Formula & Space group & System & Functional & Result \\
\hline
tetragonal SrZrPd$_2$ intermetallic & P4/mmm, no. 123 & - & GGA-PBEsol & density of states within about 0.2 eV of the Fermi energy 0.653 states/eV per atom; G$_{Hill}$ 32.77 GPa; E$_{VRH}$ 86.57 GPa; second-order elastic constant C$_{11}$ 134.3 GPa; second-order elastic constant C$_{12}$ 67.07 GPa; second-order elastic constant C$_{13}$ 47.17 GPa \\
monoclinic V$_3$Zn$_6$Al$_2$Ga intermetallic & C2/m, no. 12 & -2.25% biaxial strain in (001), no Poisson relaxation & r2SCAN+SOC & density of states within about 0.4 eV of the Fermi energy 0.312 states/eV per atom; elastic strain energy 15.35 meV atom⁻¹; average in-plane stress (tensile positive) -8.510 GPa \\